Simulation summary

Crystal	Space group	Case	experimental value	Functional	Result
Ba2O6SnTi	P4/mmm	shear strain of +4.5% between the [100] and [001] directions	-	PBE	m_h* (harmonic average over directions) 1.125 m0; strain energy per atom 9.104 meV per atom; shear stress 4.665 GPa
lanthanum oxide	P6/mmm	-1% isotropic strain within the (0001) plane	unstrained La2O3 (P-3m1): density = 6.51 g/cm³ (theoretical full density)	PBEsol	a-axis length 6.236 angstrom; unit cell dimension c 3.264 angstrom; density 4.921 g/cc; mean distance to the closest neighbouring atom 2.430 angstrom; shortest bond length from O to its first coordination sphere 2.430 angstrom; distance from O to its farthest first-shell neighbor 2.430 angstrom
InN3Y2	P-3m1	-	-	HSE06	calculated minimum direct band gap 3.095 eV
Sr2HfPbO6	P4/m	-	-	MACE-MPA-0+D3(BJ) (machine-learned potential)	average volume per atom 14.3 Å³ per atom
hcp Sn	P63/mmc	-	-	PBEsol	lowest zone-centre optic mode frequency (negative when imaginary) 35.59 1/cm
B4MnV	Pmmm	-	-	PBEsol	density of states within about 0.4 eV of the Fermi energy 0.410 states/eV per atom; maximum local spin moment 1.700 μ_B
AlN4Sc2Y	Pm	at the lattice parameters of YGa2AlN4	-	PBE	CBM effective mass 0.96 m0
RbI3	I4/mmm	-	-	PBEsol	a-axis length 4.737 angstrom; unit cell dimension c 14.55 angstrom; density 4.741 g/cc; mean distance to the closest neighbouring atom 3.350 angstrom